DFT results

[r2SCAN meta-GGA] H interstitial near the interface of SiO₂ and Si₀.₇₅Ge₀.₂₅(001) strained to Si, interface 2, 6.8 Å into the Si₀.₇₅Ge₀.₂₅, charge-dependent bonding: 1 Ge + 1 Si (q = +1), 1 Si (q = -1) (remark: one site in one model; a metastable level in HSE06; its depth differs with its charge; the same calculation in HSE06 missed its lab check): trap energy E_T − E_V for the 0/-1 transition, with respect to the Si₀.₇₅Ge₀.₂₅ valence band = 0.07 eV
[r2SCAN meta-GGA] H interstitial near the interface between HfO₂/SiO₂ and Si₀.₇₅Ge₀.₂₅(001) strained to Si, in Si₀.₇₅Ge₀.₂₅, 0.4 Å from the lower Si₀.₇₅Ge₀.₂₅(001)/SiO₂ interface (no. 4), bonded to 2 Si for q = +1 and 1 Si for q = -1 (remark: one site in one model; the same calculation in HSE06 missed its lab check): trap energy E_T − E_V for the +1/-1 transition, with respect to the Si₀.₇₅Ge₀.₂₅ valence band = 0.19 eV
[HISS] a Si vacancy near the interface of pseudomorphic Si0.75Ge0.25 on Si(001), 0.7 Å into the Si0.75Ge0.25 from interface 1, at a site bonded to 1 Ge + 3 Si (remark: one site in one model; one charge is only metastable; the same calculation in HSE06 missed its lab check): trap energy E_T − E_V for the +2/+1 transition, with respect to the Si₀.₇₅Ge₀.₂₅ valence band = -0.14 eV